Calculated properties

orthorhombic ZrHfGeSiO$_{8}$ in Pmmm / PW91 / electron effective mass m* 0.32 m_e
monoclinic InGaSc$_{2}$Al$_{2}$N$_{6}$ in Cm / DFT-PBEsol / electron effective mass m* 0.30 m_e
monoclinic YGaInN$_{3}$ in Cm / DFT (LDA) / electron effective mass m* 0.34 m_e
Rb2N2O3S3 in Pm / DFT-PBEsol / electron effective mass m* 1.22 m_e
Lu4SO5 in C2 / DFT-r2SCAN / electron effective mass m* 0.39 m_e
Y2Sc3InN6 in C2/m / DFT-PBEsol / electron effective mass m* 0.32 m_e
tetragonal YScN$_{2}$ in P4/mmm / DFT-r2SCAN (remark: doubtful) / electron effective mass m* 0.23 m_e
cubic Cs$_{2}$SrPbF$_{6}$ in Fm$\bar{3}$m / DFT-PBE / electron effective mass m* 0.98 m_e
GaAl2P2As in Cm / DFT-r2SCAN (remark: doubtful) / electron effective mass m* 0.35 m_e
triclinic Ga$_{4}$AlAsPSb$_{3}$ in P1 / DFT-r2SCAN / electron effective mass m* 0.19 m_e
rhombohedral Al$_{2}$AsSb in R3m / DFT-PBE / electron effective mass m* 0.09 m_e
Na4BiSb3Se8 in R-3m / DFT-PBE (remark: doubtful) / electron effective mass m* 0.23 m_e
monoclinic GaAlB$_{2}$N$_{4}$ in Cm / DFT-PBEsol (remark: doubtful) / electron effective mass m* 0.73 m_e
MgSn5O6 in Pmm2, sheet, 2 layers / rVV10 / electron effective mass m* 0.66 m_e
trigonal K$_{2}$TeO$_{3}$ in P$\bar{3}$ / DFT-PBEsol / electron effective mass m* 1.15 m_e
monoclinic SnGeSi$_{14}$ in Cm / DFT-r2SCAN (remark: doubtful) / electron effective mass m* 0.26 m_e
orthorhombic YPb$_{2}$VO$_{6}$ in Amm2 / vdW-DF / electron effective mass m* 1.27 m_e
monoclinic Ga$_{2}$Al$_{2}$SbAs$_{3}$ in Pm / DFT-r2SCAN / electron effective mass m* 0.08 m_e
monoclinic InAlGaSbAs$_{2}$ in C2 / r2SCAN+D3(BJ) / electron effective mass m* 0.05 m_e
rhombohedral PbZnS$_{2}$ in R3m / DFT-PBEsol / electron effective mass m* 0.28 m_e
rhombohedral KNaSb$_{2}$O$_{6}$ in R3 / DFT-PBE / electron effective mass m* 0.42 m_e
Pb2CdHg3Se2Te4 in Cm / DFT-r2SCAN / electron effective mass m* 0.24 m_e
Ba2SnPbHf4O12 in Pmm2 / AM05 / electron effective mass m* 1.09 m_e
monoclinic In$_{3}$Al$_{3}$As$_{5}$P in Cm / PBEsol+D3(BJ) / electron effective mass m* 0.06 m_e
trigonal Bi$_{3}$Y$_{2}$LuO$_{9}$ in P31m / DFT-PBE / electron effective mass m* 0.46 m_e
monoclinic InAlS$_{3}$ in Cm, atomically thin sheet, 1-layer slab / PBE+D3(BJ) / electron effective mass m* 0.45 m_e
tetragonal Sr$_{4}$Zr$_{3}$SnO$_{12}$ in P4/m / DFT-PBEsol / electron effective mass m* 0.48 m_e
Y2TaNbO8 in P2 / DFT-PBE / electron effective mass m* 2.89 m_e
r-BN in R3m, sheet, 2 layers / vdW-DF2 / electron effective mass m* 0.53 m_e
hexagonal LaYH$_{6}$O$_{6}$ in P$\bar{6}$ / DFT-PBEsol / electron effective mass m* 0.54 m_e
Sn2Ge2HfSi3O16 in Pmm2 / DFT-PBEsol / electron effective mass m* 0.30 m_e
tetragonal Sn$_{3}$GeO$_{4}$ in I4mm / rev-vdW-DF2 / electron effective mass m* 0.28 m_e